First-principles data

crystal; space group; case; theory; remark; result
rhombohedral Sb; R-3m; -; PBEsol+D3; doubtful; density of states within about 0.2 eV of the Fermi energy 0.081 states/eV per atom
tetragonal CoNiGe2; P4/mmm; -; PBEsol; -; "density of states within about 0.2 eV of the Fermi energy 0.708 states/eV per atom; average v_F 3.768 10⁵ m/s; spin polarization P close to the Fermi level -34.82 %; largest local magnetic moment (spin contribution) 0.453 μ_B; isotropically averaged Drude plasma energy 5.701 eV; in-plane Drude plasma frequency 5.686 eV"
MgCNi3; Pm-3m; -2.4% biaxial strain in the (001) plane; revPBE; -; "density of states within about 0.2 eV of the Fermi energy 0.885 states/eV per atom; ΔE vs. the undeformed cell 13.52 meV atom⁻¹; direction-averaged in-plane stress σ_ip (positive for tension) -8.871 GPa"
δ-TiH2; Fm-3m; (001) in-plane biaxial strain of -4.5%; PBE; -; "density of states within about 0.2 eV of the Fermi energy 0.281 states/eV per atom; average v_F 2.939 10⁵ m/s; isotropically averaged Drude plasma energy 3.180 eV; in-plane Drude plasma frequency 3.371 eV; ħω_p,c 2.758 eV; direction-averaged ρλ 17.85 10⁻¹⁶ Ω m²"